DFT results

formula; space group; theory; B_0 [GPa]
ordered Mg₂.₅Zn₀.₅Cu₂; P4/mmm; MACE-MPA-0 (machine-learned potential); 60